Calculated properties

[r2SCAN] Na3TeO3F3 in R3, at 3 GPa (remark: without LO-TO splitting): top zone-centre optical mode = 809 1/cm
[r2SCAN] ordered Sc0.5In0.5YN2 in No. 8: atomic volume = 13.4 Å³ per atom
[HISS] InRh2NiC in No. 123: atomic volume = 12.6 Å³ per atom
[SevenNet-l3i5 (machine-learned potential)] Rb2CdFCl3 in No. 71: G_VRH = 9.10 GPa, Hill Young's modulus EH = 23.84 GPa, Hill-averaged Poisson ratio = 0.309, vL (polycrystal) = 3.148 km s⁻¹, isotropic aggregate VS = 1.654 km s⁻¹, ΘD (elastic) = 179.0 K